First-principles data

| Compound | Case | Functional | Remark | Core-level Ru 3d5/2 binding-energy shift (relative to the substrate's own line) [eV] | Initial-state part of the Ru 3d5/2 shift (relative to the substrate's own line) [eV] | Final-state (screening) part of the Ru 3d5/2 shift (relative to the substrate's own line) [eV] |
|---|---|---|---|---|---|---|
| bare RuAl(110) | surface Ru atom (bonded to 6 Al and 4 Ru, and to C of the adsorbate; 0.1 Å above the adsorbate-free surface's top heavy atom; one of 2 alike) beside reacted InMe3 (split into CH3In (on Al and Ru) and 2 × CH3 (on Al and Ru)), coverage 1.00 per nm² | r2SCAN ΔSCF on r2SCAN+rVV10 geometries | its lab check passed, but had no case like this; other products may be lower | 0.13 | 0.22 | -0.09 |